Simulation summary

process Mg(OAc)₂(g) + e⁻ → Mg(OAc)(g) + OAc⁺(g, rearranged) + 2e⁻ by CCSD(T)//ωB97X-D3(BJ) (remark: not checked against measurements) -> thermochemical threshold energy at 0 K 13.34 eV
(110) face of rhodium with one iridium atom incorporated substitutionally in its first atomic layer by RPBE on rescaled rev-vdW-DF2 geometries (remark: the same calculation in rev-vdW-DF2 missed its lab check on pure metals) -> substitution energy (Ir taken from solid Ir, Rh returned to solid Rh) 0.26 eV, segregation energy (from the like site 5.2 Å deep, negative if this site is favored) 0.32 eV
titanium nitride (space group Fm3̄m, #225), open step edge running parallel to [112̄] on Ti-terminated (111) terraces, (243) vicinal surface, unreconstructed, single-layer step, terrace 8.9 Å, second-lowest edge termination in PBEsol at midway chemical potentials, lowest-coordinated atom Ti with 2 neighbours, zero net excess relative to bulk and terraces by r²SCAN+rVV10 on rescaled PBEsol geometries (remark: this method missed its lab check; run without spin, though a magnetic state lies lower; the unreconstructed terrace may be unstable against steps) -> step formation energy per period 696 meV, step formation energy per length 134.1 meV/Å
Ni(111) (clean surface), C atom (in C2H5; bonded to 2 H and C, and to 3 Ni of the surface) of the adsorbed product of the step ZnEt2 → ZnEt* + Et*, surface concentration Γ = 1.20 nm⁻² by RPBE ΔSCF on r²SCAN+rVV10 geometries (remark: not checked against measurements; the product may have lower forms) -> core-level C 1s binding-energy shift (relative to C bonded to 3 H and C in gaseous ZnEt2, after adding the adsorbate-free surface's work function) -1.33 eV